We ran PET-OMat-S (machine-learned potential) on Bi2Au3KRb2 (R-3m) and found that its energy of formation is -0.36 eV per atom. When Pd2Yb (Fd-3m) is calculated with PET-OMat-S (machine-learned potential), the energy of formation is -0.85 eV per atom. When BaLi2GeS3Se (Cm) is calculated with DFT (LDA) (remark: doubtful: it includes the strain energy of another functional's geometry), the energy of formation is -1.32 eV per atom. When CsFr3BrCl3 (Amm2) is calculated with mBEEF, the energy of formation is -2.17 eV per atom. We ran DFT-PBEsol on USbSe (P4/nmm) and found that its energy of formation is -0.73 eV per atom. We ran RPA@r2SCAN on Co2V2Y (I4/mmm) (remark: doubtful: it includes the strain energy of another functional's geometry) and found that its energy of formation is -0.09 eV per atom. We ran r2SCAN-L on Al4Ga3P6As (R3m) (remark: doubtful: it includes the strain energy of another functional's geometry) and found that its energy of formation is -0.62 eV per atom. We ran DFT-HSE06 on Pd8TaZr (Cmmm) and found that its energy of formation is -0.31 eV per atom. When C3H5NS2 (P-1) is calculated with r2SCAN+D3(BJ), the energy of formation is -0.13 eV per atom. When C14H20AgF12N2O2 (P2/c) is calculated with r2SCAN+D3(BJ), the energy of formation is -0.72 eV per atom. We ran PET-OMat-S (machine-learned potential) on BiInAg3Ni (P3m1) and found that its energy of formation is 0.10 eV per atom. When Sn2Mg2CsAs3 (Pmmm) is calculated with DFT-PBEsol, the energy of formation is -0.31 eV per atom. We ran MACE-MPA-0 (machine-learned potential) on SnSi8C (R3m) and found that its energy of formation is 0.25 eV per atom. When KMoBr6 (R-3m) is calculated with MS0 (remark: doubtful: it includes the strain energy of another functional's geometry), the energy of formation is -0.90 eV per atom. We ran PET-OMAD-S (machine-learned potential) on Ti2Zr2Ge3 (C2/m) and found that its energy of formation is -0.41 eV per atom. We ran r2SCAN-L on CuNiF6 (R-3) (remark: doubtful: it includes the strain energy of another functional's geometry) and found that its energy of formation is -1.66 eV per atom. We ran vdW-DF-C09 on Al4B3Sb3As4 (R3m) (remark: doubtful: it includes the strain energy of another functional's geometry) and found that its energy of formation is 0.04 eV per atom. We ran DFT-PBEsol on InKI3 (R-3) and found that its energy of formation is -1.03 eV per atom. When CH3N3O2Se (P-1) is calculated with DFT (LDA) (remark: doubtful: it includes the strain energy of another functional's geometry), the energy of formation is -0.10 eV per atom. When Bi4S3 (R-3m) is calculated with SevenNet-l3i5 (machine-learned potential) (remark: doubtful: it includes the strain energy of another functional's geometry), the energy of formation is -0.22 eV per atom. We ran DFT-HSE06 on VPd6In (P4/mmm) and found that its energy of formation is -0.54 eV per atom. We ran SevenNet-0 (machine-learned potential) on Ru2AlLaO6 (R3) and found that its energy of formation is -1.95 eV per atom. We ran vdW-DF-cx on InAuCoPd (Pmmm) and found that its energy of formation is -0.05 eV per atom. We ran DFT-HSE06 on Hg2SnSTe2 (P3m1) (remark: doubtful: it includes the strain energy of another functional's geometry) and found that its energy of formation is -0.22 eV per atom.